GGA-PBEsol predicts that the (010) Si4 Ti2 V3 surface (space group P2₁/c, #14) (9.6 Å film) has a WF of 3.9 eV.
r2SCAN meta-GGA predicts that the (101) surface of La4PdNi (space group P4/mcc) (9.5 Å film) has a WF of 2.7 eV.
HSE06 hybrid DFT predicts that the (010) Fe3 Ni1 Pt2 surface (space group C2/m, #12) (7.9 Å film) has a WF of 4.3 eV.
GGA-PBEsol gives the (010) Al2 C4 Ta1 Ti1 surface (space group C2/m, #12) (6.2 Å film) a WF of 4.9 eV.
HSE06 hybrid DFT predicts that the (10-10) Au2 In1 Sr1 surface (space group P6₃/mmc, #194) (4.1 Å film) has a WF of 3.3 eV.
BLYP predicts that Te substituting for Br in a sheet of Sc2O2ClBr (1 in 4) (remark: doubtful) has a WF of 6.1 eV.
GGA-PBEsol predicts that the (11-20) surface of Ni3GeSi (space group P-6m2) (9.5 Å film) has a WF of 5.0 eV.
rMS-RPBEl predicts that the (001) surface of Hf2CoN2 (space group I4/mmm) (11.6 Å film) (remark: doubtful: the cells may be in different spin or electronic states, so their differences needn't come from the stated change) has a WF of 2.4 eV.
HSE06 hybrid DFT predicts that the (10-10) Nb1 V2 surface (space group P6₃/mmc, #194) (4.4 Å film) has a WF of 4.0 eV.
WC gives the (110) Ba1 Ca2 Mg1 surface (space group P4/mmm, #123) (8.3 Å film) a WF of 2.5 eV.
rMS-RPBEl gives a thin (10-10)-oriented layer of In1 La1 Pd1 Pt1 (about 8 Å thick, with Lu for the outermost La) a WF of 3.8 eV.
HISS gives the (110) ordered Hf₀.₂Zr₀.₈C surface (space group I4/mmm, #139) (7.0 Å film) a WF of 3.8 eV.
HSE06 hybrid DFT predicts that a thin (110)-oriented layer of Ga3 Rh1 Sc4 (about 9 Å thick, with Sn for the outermost Ga) has a WF of 4.2 eV.
HISS+SOC predicts that a thin (100)-oriented layer of Co1 Ge2 (about 7 Å thick, with Ir for the outermost Co) has a WF of 5.0 eV.
BEEF-vdW gives a sheet of HfSTe (space group P2/m) (2 layers) a WF of 5.2 eV.
EV93 gives the (11-20) Au1 Co1 O2 surface (space group R-3m, #166) (10.0 Å film) a WF of 4.3 eV.
r2SCAN meta-GGA gives the (101) Co4 Fe5 Ni1 surface (space group P4/m, #83) (10.3 Å film) a WF of 4.1 eV.
GGA-PBEsol predicts that the (10-10) surface of Ta5Mo (space group P-3m1) (8.0 Å film) has a WF of 3.9 eV.
r2SCAN meta-GGA gives the (110) surface of Mg3Pd2In (space group P4/mmm) (6.6 Å film) a WF of 4.0 eV.
r2SCAN meta-GGA gives the (110) Ag1 Y5 surface (space group P4/mmm, #123) (10.0 Å film) a WF of 2.8 eV.
r2SCAN meta-GGA gives the (010) surface of Ni2AuAgSn4 (space group C2/m) (10.2 Å film) a WF of 4.6 eV.
vdW-DF2 gives the (101) Ca1 Sr5 surface (space group P4/mmm, #123) (13.2 Å film) a WF of 2.8 eV.
HSE06 hybrid DFT gives the (100) surface of Pd3Au (space group I4/mmm) (3.9 Å film) a WF of 5.1 eV.
r2SCAN+rVV10 gives the (10-11) Al4 Co3 surface (space group R-3m, #166) (6.8 Å film) a WF of 4.1 eV.
r2SCAN-L predicts that the (110) surface of Sc3Pd2Zn (space group P4/mmm) (9.3 Å film) has a WF of 3.6 eV.
r2SCAN meta-GGA predicts that a thin (010)-oriented layer of C1 Fe2 (about 10 Å thick, with Cr for the outermost Fe) (remark: doubtful) has a WF of 4.2 eV.
HSE06 hybrid DFT predicts that the (110) Sn1 Te3 surface (space group P4/mmm, #123) (15.7 Å film) (remark: doubtful) has a WF of 4.6 eV.
HSE06 hybrid DFT gives the (110) Ru1 Ta3 surface (space group Fm-3m, #225) (4.5 Å film) a WF of 4.4 eV.
r2SCAN meta-GGA predicts that the (11-20) C1 Zr2 surface (space group R-3m, #166) (5.0 Å film) has a WF of 3.1 eV.
r2SCAN meta-GGA gives the (100) surface of Sc2AlN3 (space group P21/m) (16.0 Å film) a WF of 3.4 eV.
optB88-vdW predicts that a Sb_Nb center in a sheet of Hf1 Nb2 Se6 (1 in 6) has a WF of 5.4 eV.
GGA-PBEsol predicts that the (100) surface of CaMgPt2Al (space group I-4m2) (8.2 Å film) has a WF of 3.7 eV.